First-principles data

regular Ge-Ge bond with added H and OH near the interface of GeO2 on Ge(001), 1.1 angstroms inside the germanium from interface 1 / HSE06 (remark: one site in one model; a lower structure may be missing; not checked against measurements) / binding energy (positive if bound) relative to a free H atom and a free OH radical (charge 0 before and after): 4.76 eV / binding energy (positive if bound) relative to a free H atom and a free OH radical (Fermi level at the VBM of Ge): 4.76 eV / binding energy (positive if bound) relative to a free H atom and a free OH radical (Fermi level at mid-gap of Ge): 4.76 eV / binding energy (positive if bound) relative to a free H atom and a free OH radical (Fermi level at the CBM of Ge): 4.76 eV